Computed values

Ra4PbTe5 [I4/mmm] was studied in r2SCAN+rVV10, where its average Bader volume of Ra equals 34.0 Å³, its average Bader volume of Pb equals 32.8 Å³ and its average Bader volume of Te equals 55.4 Å³.

Within r2SCAN, V5Zn [Cmmm] is found to have an interband contribution to ε_2 at 3 eV of 20 and an interband contribution to ε_2 at 5 eV of 8.1.

Within r2SCAN, Tl2PdF4 [I4/mmm] is found to have a calculated band-gap energy of 1.80 eV.

Cu9Ga2Al [P4/mmm] was studied in r2SCAN, where its elastic tensor component C11 equals 173 GPa, its elastic tensor component C12 equals 136 GPa, its elastic tensor component C13 equals 141 GPa, its elastic tensor component C33 equals 171 GPa, its elastic tensor component C44 equals 89.2 GPa and its elastic tensor component C66 equals 86.2 GPa.